First-principles data

At the PBEsol level, a (0 0 1) slab of HfMoSi [Pnma, orthorhombic] (12.2 Å film) shows a surface energy of 2.65 J/m².